DFT-PBE predicts that MoCo$_2$Al (space group P4/mmm) has a formation energy of -0.30 eV/atom.